r²SCAN+rVV10 run on NaLaGeSe4 (P2_1, #4) finished: density = 4.81 g/cm^3, cohesive energy = 4.19 eV per atom
r²SCAN+rVV10 run on ZrRhGa (P-62m, #189) finished: density = 8.73 g/cm^3, signed distance to the hull of all other phases (positive above) = -21 meV/atom, cohesive energy = 5.85 eV per atom, electronic DOS g(E_F) = 0.63 per eV per atom
DFT (r2SCAN) run on Sm2SiO4Te (Pbcm, #57) finished: density = 6.98 g/cm^3, signed distance to the hull of all other phases (positive above) = -21 meV/atom; vs observed: Sm2SiO4Te (orthorhombic): density = 6.986 g/cm³ (single crystal, calculated from X-ray cell)
DFT (r2SCAN) run on Ta2MoH2 (Imm2, #44) finished: density = 13.50 g/cm^3, cohesive energy = 5.39 eV per atom, electronic DOS g(E_F) = 0.26 per eV per atom
DFT (r2SCAN) run on TeO2 (P-421m) finished: density = 5.00 g/cm^3, cohesive energy = 3.70 eV per atom; vs observed: TeO2 (P41212): density = 5.9 g/cm³, cohesive energy = 3.57 eV per atom (heats of formation)
r²SCAN+rVV10 run on sodium iodide (NaI) (P6_3/mmc, #194) finished: density = 3.80 g/cm^3, signed distance to the hull of all other phases (positive above) = 13 meV/atom, cohesive energy = 2.75 eV per atom; vs observed: NaI (Fm-3m): density = 3.67 g/cm³ (undoped), cohesive energy = 120.2 kcal/mol
DFT (LDA) run on Ba2CaTi3O9 (Pmm2) finished: density = 5.59 g/cm^3
r²SCAN+rVV10 run on LaI (R-3m) finished: density = 6.66 g/cm^3, cohesive energy = 4.05 eV per atom, electronic DOS g(E_F) = 0.611 per eV per atom
r²SCAN+rVV10 run on Zr3O (R32) finished: density = 6.75 g/cm^3, signed distance to the hull of all other phases (positive above) = -13 meV/atom, cohesive energy = 6.75 eV per atom, electronic DOS g(E_F) = 0.36 per eV per atom
DFT-PBEsol run on Ca2MgNi3N3 (P4_2/mmc, #131) finished: density = 4.43 g/cm^3, electronic DOS g(E_F) = 0.49 per eV per atom
r²SCAN+rVV10 run on K2CoPt3Te6 (P-3m1, #164) finished: density = 7.35 g/cm^3, signed distance to the hull of all other phases (positive above) = 68 meV/atom, cohesive energy = 3.89 eV per atom, electronic DOS g(E_F) = 0.33 per eV per atom
DFT (r2SCAN) run on TlC4N3 (P-1) finished: density = 3.23 g/cm^3, signed distance to the hull of all other phases (positive above) = 387 meV/atom, cohesive energy = 5.48 eV per atom
DFT (r2SCAN) run on YbBe2Si2 (I4/mmm, #139) finished: density = 5.72 g/cm^3, signed distance to the hull of all other phases (positive above) = 28 meV/atom, cohesive energy = 4.14 eV per atom, electronic DOS g(E_F) = 0.24 per eV per atom
DFT-PBEsol run on Ca2Pt2Si (C2/c, #15) finished: density = 8.18 g/cm^3, electronic DOS g(E_F) = 0.46 per eV per atom
DFT (r2SCAN) run on Cs2CaSiO4 (Pca2_1, #29) finished: density = 4.24 g/cm^3, signed distance to the hull of all other phases (positive above) = 40 meV/atom, cohesive energy = 5.11 eV per atom
DFT (r2SCAN) run on MoS2 (P63/mmc) finished: density = 4.66 g/cm^3, cohesive energy = 4.82 eV per atom; vs observed: density = 5.06 g/cm³ (molybdenite), cohesive energy = 1488.1 kJ/mol, or 5.1411 eV per atom (molybdenite-2H, 298 K, enthalpy of atomisation from thermochemical data)